Calculated properties

[r2SCAN meta-GGA] Ru (hcp) sigma-7 (21-30)[0001] symmetric tilt boundary containing Sb, one solute per 0.61 nm² of boundary area (remark: this method missed its lab check): impurity segregation energy from substitutional solution in bulk ruthenium, energetically most favourable site (negative if bound) = -1.40 eV